Calculations on an isolated [0001] nanowire with a diameter of 1.02 nm, made of trigonal Ta$_{2}$N (P$\bar{3}$m1) (30 atoms per unit cell, composition Ta$_{20}$N$_{10}$, competing magnetic state with local moments up to 0.22 μ_B summing to 1.47 μ_B) with RPBE on rescaled r2SCAN geometries (remark: functionals differ widely on its moments) yield an energy per 30-atom cell relative to the spin state with moments of up to 0.14 μB summing to 0.69 μB of 0.007 eV.